DFT results

Measurements on InSb (F-43m) find a longitudinal speed of sound of 3.59 km/s (293 K), a transverse speed of sound of 1.91 km/s (293 K) and a Debye temperature of 200 K (zincblende, from elastic constants). At the DFT-PBE level, indium monoantimonide (remark: doubtful) shows a longitudinal sound velocity v_l (polycrystalline) of 3.331 km s⁻¹, a polycrystalline transverse sound velocity of 1.757 km s⁻¹ and a Debye temperature from elastic wave velocities of 175.7 K.
At the optB88-vdW level, cubic perovskite SrNbO3 shows an average DOS within approximately ±0.4 eV of the Fermi level of 0.240 states/eV per atom.
According to DFT-PBEsol, the monoclinic TiPdSi2(010) surface (P21/m) (5.3 Å film) has an average DOS within approximately ±0.2 eV of the Fermi level of 0.654 states/eV per atom.
At the DFT (LDA) level, orthorhombic Ti8CN3 (Cmmm) shows an average DOS within approximately ±0.4 eV of the Fermi level of 0.539 states/eV per atom.
According to MACE-MPA-0 (machine-learned potential), monoclinic Na4Mg4SbP3 (Cm) has a polycrystalline transverse sound velocity of 2.583 km s⁻¹ and a Debye temperature from elastic wave velocities of 285.6 K.
At the DFT-PBEsol level, WMo3N4 (P-6m2) shows an average DOS within approximately ±0.2 eV of the Fermi level of 0.353 states/eV per atom, a Hill-averaged shear modulus G_H of 234.0 GPa, a Young's modulus E in the Hill approximation of 585.3 GPa, an elastic modulus C11 of 662.2 GPa, an elastic modulus C12 of 242.2 GPa and an elastic modulus C13 of 228.7 GPa.
At the r2SCAN+D3(BJ) level, an As-for-Se substitution (site 2 of 4) in trigonal WSSe (P3m1) (25% As) shows a cell parameter a of 3.227 Å, a unit-cell edge length c of 25.35 Å, an average of the 3 shortest interatomic distances from the doping site of 2.545 Å and a relative change in volume per atom of -0.881 %.
At the DFT-PBEsol level, the tetragonal GeSiO4(110) surface (I41md) (4.3 Å film) shows a specific surface energy of 1.09 J/m^2.
According to DFT-PBEsol, the neutral H vacancy in alpha-NaH2N (32-atom cell) has a net magnetic moment of the simulation cell (spin only) of 1 μB and a maximum site-projected spin moment of 0.566 μB.
According to DFT-PBEsol, trigonal HgZnO2 (P3m1) has a cell parameter a of 3.325 Å, a unit-cell edge length c of 5.921 Å, a D_calc of 8.730 g cm⁻³, a mean nearest-neighbor separation of 2.007 Å and a smallest interatomic separation of 1.908 Å.
At the PET-MAD-S 1.6 (machine-learned potential) level, the trigonal In2AlSb3(11-20) surface (P3m1) (9.0 Å film) shows a specific surface energy of 0.50 J/m^2.
At the DFT-r2SCAN level, trigonal Ta6C2N (P312) shows a volume of 13.6 A^3/atom.
According to AM05, the (010) surface of CoPdSi2 (P21/m) (9.9 Å film) has an average DOS within approximately ±0.2 eV of the Fermi level of 0.394 states/eV per atom.
At the DFT-PBE level, trigonal InAlP2 (P3m1) (remark: doubtful) shows an average electron effective mass of 0.15 m₀.
At the PET-OMat-S (machine-learned potential) level, the β-trigermanium tetranitride(0001) surface (7.7 Å film) shows a specific surface energy of 1.95 J/m^2.
According to DFT (LDA), the (100) surface of Si3GeSn2 (Imm2) (6.2 Å film, hydrogen-capped) has an electron affinity of 3.76 eV.